{"formula": "α-cristobalite SiO2(101) terminated by 4.9 non-geminal single silanol groups per nm²", "case": "reaction O-H* + Ir(EtCp)(cod) → O-Ir(cod)* + EtCpH (first ligand exchange; cod = 1,5-cyclooctadiene), 1.63 nm² cell", "xc": "ωB97M-V//r2SCAN+rVV10", "remark": "not checked against measurements", "adsorption energy before reaction (negative if bound) [eV]": -1.02, "reaction energy (from the separated reactants to the separated products) [eV]": 1.65, "reaction energy (from the separated reactants to the separated products, at the best site found) [eV]": 0.84, "reaction energy (from the separated reactants to the adsorbed products, before desorption) [eV]": 0.10, "desorption energy of the gaseous product [eV]": 1.54}
{"formula": "otherwise H-covered Si(001) with a (2×1) reconstruction", "case": "reaction AsH2C(CH3)3(g) → AsHC(CH3)3* + H* (dissociative adsorption) at neighbouring atoms of two dimers in one row (bare Si and bare Si), 2.36 nm² cell", "xc": "r2SCAN+rVV10", "remark": "not checked against measurements", "adsorption energy before reaction (negative if bound) [eV]": -1.19, "reaction energy (from the separated reactants to the product) [eV]": -2.82}